Ba$_{2}$ScTiO$_{6}$ (space group Fm$\bar{3}$m), same cell size and shape as Ba$_{2}$ScSnO$_{6}$ / LDA / density of states within about 0.2 eV of the Fermi level 0.679 states/eV per atom
SrCaAuGa (space group R3m), on the lattice of SrCaRhGa / MS-B86bl / density of states within about 0.2 eV of the Fermi level 0.811 states/eV per atom / mean Fermi velocity 3.955 10⁵ m/s
In$_{4}$PSb$_{3}$ (space group R3m) / HSE06 / density of states within about 0.2 eV of the Fermi level 0.026 states/eV per atom
MgLaScIn (space group F-43m) / PBEsol / density of states within about 0.2 eV of the Fermi level 0.802 states/eV per atom / mean Fermi velocity 2.581 10⁵ m/s / shear modulus (Hill average) 27.83 GPa / Young's modulus (Hill average) 71.29 GPa / elastic constant C11 67.92 GPa / elastic constant C12 47.39 GPa